When BiAlO3 (space group R-3) (at 4.5 GPa) is calculated with DFT (PBEsol), the effective mass of electrons is 0.89 mₑ.

When tetragonal GaYP₂ (space group #115) is calculated with r2SCAN meta-GGA, the effective mass of electrons is 0.39 mₑ.

When NbVO5 (space group Cm) (+3% biaxial strain in the (001) plane) is calculated with LAK, the effective mass of electrons is 3.78 mₑ.

When monoclinic Zn₃Be₃S₄Se₂ (space group #8) (+1% uniaxial strain along [001]) is calculated with GLLB-SC, the effective mass of electrons is 0.24 mₑ.

When GaAlN2 (space group Cm) (-3.6% biaxial strain in the (100) plane) is calculated with PW91, the effective mass of electrons is 0.26 mₑ.

When monoclinic Sn₃HfO₈ (space group #12) (+2.4% biaxial strain in the (001) plane) is calculated with DFT (PBEsol), the effective mass of electrons is 0.26 mₑ.

We ran DFT (PBE) on orthorhombic ordered Ga₀.₅Al₀.₅P₀.₅Sb₀.₅ (space group #25) and found that its effective mass of electrons is 0.16 mₑ.

When TaNbSb2O10 (space group Pm) (+1.5% biaxial strain in the (100) plane) is calculated with GLLB-SC, the effective mass of electrons is 0.56 mₑ.

We ran DFT (PBEsol) on rhombohedral AgNCO (space group #160) (on the lattice of NaNCO) and found that its effective mass of electrons is 0.68 mₑ.

We ran DFT-LDA on orthorhombic tantala (space group #55) (+1.2% biaxial strain in the (010) plane) and found that its effective mass of electrons is 0.66 mₑ.

When SnGeO4 (space group I41md) is calculated with revPBE+D3, the effective mass of electrons is 0.15 mₑ.

We ran r2SCAN meta-GGA on tetragonal ordered PbZr₀.₅Hf₀.₅O₃ (space group #99) and found that its effective mass of electrons is 0.33 mₑ.

We ran r2SCAN meta-GGA on tetragonal Be₄HgTe₅ (space group #82) (remark: doubtful) and found that its effective mass of electrons is 1.38 mₑ.

When rhombohedral ordered LiNb₀.₅Ta₀.₅O₃ (space group #148) (R-3 order with 100% unlike pairs) is calculated with DFT (PBE) (remark: doubtful), the effective mass of electrons is 3.19 mₑ.

We ran r2SCAN meta-GGA on trigonal indium phosphate (space group #152) (+3% shear strain between [1-100] and [11-20]) and found that its effective mass of electrons is 0.49 mₑ.

We ran r2SCAN+SOC on orthorhombic lanthanum dititanate (space group #36) (+1.2% shear strain between [010] and [100]) and found that its effective mass of electrons is 1.55 mₑ.